Simulation summary

Compound & Symmetry & System & Method & Remark & Result \\
\hline
Si$_{4}$C$_{3}$Ge & Cm & +3.6% shear strain between [100] and [010] & DFT (PBEsol) & - & density of states within about 0.2 eV of the Fermi energy 0.145 states/eV per atom \\
cubic KBH$_{4}$ & F$\bar{4}$3m & +2% uniaxial strain along [110] & WC & - & theoretical direct band gap 6.232 eV \\
lithium copper antimonide Li$_{2}$CuSb & F$\bar{4}$3m & - & DFT (PBEsol) & - & theoretical band gap E$_{g}$ 0.46 eV \\
Sn$_{5}$SeTe$_{4}$ & I4/mmm & - & PET-OMAD-S (machine-learned potential) & - & mean atomic volume 30.1 Å³ per atom \\
hafnium molybdenum nitride HfMoN$_{2}$ & P$\bar{6}$m2 & - & PET-MAD-S 1.6 (machine-learned potential) & - & isotropic shear modulus μ (Hill approximation) 155.4 GPa; VRH Young's modulus 382.6 GPa; second-order elastic constant C$_{11}$ 450.8 GPa; second-order elastic constant C$_{12}$ 174.1 GPa; second-order elastic constant C$_{13}$ 94.44 GPa; second-order elastic constant C$_{33}$ 508.8 GPa \\
trigonal Se & P3$_{2}$21 & -2% uniaxial strain along [0001] & r2SCAN+rVV10 & doubtful: it relaxed to a cell whose proportions differ from the given one's by over 8% & energy difference ΔE with respect to the unstrained lattice 1.902 meV atom⁻¹; uniaxial stress σ (positive in tension) -1.181 GPa \\
intermetallic HfSc$_{3}$ & P$\bar{6}$m2 & - & DFT (LDA) & - & density of states within about 0.2 eV of the Fermi energy 1.717 states/eV per atom; ⟨v$_{F}$⟩ 2.167 10⁵ m/s; isotropic shear modulus μ (Hill approximation) 39.84 GPa; VRH Young's modulus 101.5 GPa; second-order elastic constant C$_{11}$ 134.9 GPa; second-order elastic constant C$_{12}$ 51.61 GPa \\
AlB$_{4}$N$_{5}$ & R3m & -2% biaxial strain in the (10-10) plane & PET-MAD-S 1.6 (machine-learned potential) & - & energy difference ΔE with respect to the unstrained lattice 14.09 meV atom⁻¹; avg. in-plane stress (+ = tension) -17.45 GPa \\